First-principles data

Within r2SCAN+D4, ordered WSe1.5S0.5 (#187) is found to have an average electron effective mass of 0.83 mₑ.
Within r2SCAN, NaCuSb (#216) is found to have a ρ_calc of 5.46 g/cc, an E_compound − E_competing phases of 161 meV/atom, a cohesion energy of 2.65 eV/atom and a DOS(EF) of 0.51 per eV per atom.